Calculated properties

bare (110)-oriented W, band of the Si-C stretch of CH3 bonded to Si (one mode per cell) at the reacting site after the step SiMe3(NMe2) → SiMe3* + NMe2*, 1.1 nm² cell
functional: rev-vdW-DF2
remark: not checked against measurements; the product may have lower forms
infrared intensity per cell for polarization perpendicular to the surface: 1.4 km/mol